Simulation summary

optB88-vdW//rev-vdW-DF2 predicts that CH2 adsorbed on Ru(0001) already carrying 5.9 CH3 adsorbates per square nanometre (simulation cell of 1.02 nm² in the surface plane) (remark: the same calculation in rev-vdW-DF2 missed its lab check on clean surfaces) has a formation energy (reference species: CH4(g), H2(g)) of 0.71 eV and a weakening of adsorption relative to the clean surface (positive if weaker) of 0.20 eV.
rev-vdW-DF2 gives Ru(C2H5)F4 adsorbed on the Al/Ru-terminated RuAl(110) surface (remark: this method missed its lab check; some starts fell apart, so it may be short-lived) an energy of formation from Ru(s), CH4(g), HF(g) and H2(g) of 0.03 eV.
RPBE//rev-vdW-DF2 gives CF3C(O)O adsorbed on Ir(100) (remark: the same calculation in rev-vdW-DF2 missed its lab check) an energy of formation from H2O(g), CH4(g), HF(g) and H2(g) of 5.05 eV.
HISS gives interstitial H near the interface of orthorhombic HfO2(100) on amorphous SiO2 (1.8 Å into the amorphous SiO2 from interface 1, bonded to 1 O at charge +1, bonded to 1 Si at charge -1, Fermi level at the VBM of orthorhombic HfO2, against H2 molecules) (remark: one site in one model; not checked against measurements) a formation energy for a defect charge of +1 of -4.03 eV and a formation energy for a defect charge of -1 of 4.71 eV.
r²SCAN+rVV10//rev-vdW-DF2 predicts that atomic H adsorbed on Si-terminated CoSi2(111) precovered with 6.1 H per nm² (1.49 nm² cell) (remark: the same calculation in rev-vdW-DF2 missed its lab check on clean surfaces) has a ΔEf (vs. H2(g)) of -0.32 eV.
rev-vdW-DF2 predicts that Al(CH2CHCH2)I adspecies on the Al termination of NiAl(100) (remark: this method missed its lab check) has an energy of formation from Al(s), CH4(g), HI(g) and H2(g) of -0.25 eV.
optB88-vdW//rev-vdW-DF2 predicts that Ni(CH2CHCH2) adsorbed on Si-terminated NiSi2(111) precovered with 15.6 Ni per nm² (1.15 nm² cell) (remark: the same calculation in rev-vdW-DF2 missed its lab check on clean surfaces) has a formation energy with Ni(s), CH4(g) and H2(g) as reference states of 2.41 eV and a weakening of adsorption relative to the clean surface (positive if weaker) of 0.75 eV.
RPBE//rev-vdW-DF2 predicts that NH2 on Rh(111) with 11.9 preadsorbed F atoms per nm² (simulation cell of 1.01 nm² in the surface plane) (remark: the same calculation in rev-vdW-DF2 missed its lab check on clean surfaces; the layer rearranges into a higher form than its reference, and a lower one may exist) has a formation energy (reference species: NH3(g), H2(g)) of 0.58 eV and a weakening of adsorption relative to the clean surface (positive if weaker) of 0.50 eV.
optB88-vdW//rev-vdW-DF2 gives SiH3SiH2SiH2 adsorbed on Ni/Si-terminated NiSi(111) precovered with 1.7 CH2CHCH2 per nm² (1.16 nm² cell) (remark: the same calculation in rev-vdW-DF2 missed its lab check on clean surfaces) a formation energy (reference species: SiH4(g), H2(g)) of -1.16 eV and a weakening of adsorption relative to the clean surface (positive if weaker) of -0.16 eV.
HSE06 gives V_C near the SiO2/4H-SiC(11-20) interface (2.3 Å into the 4H-SiC from interface 1, at a site bonded to 4 Si, Fermi level at the VBM of 4H-SiC, against graphite) (remark: one site in one model; the carrier is trapped on other atoms nearby; involves a charge that breaks a bond of the interface's own; not checked against measurements) a formation energy for a defect charge of +1 of 1.78 eV and a formation energy for a defect charge of 0 of 3.09 eV.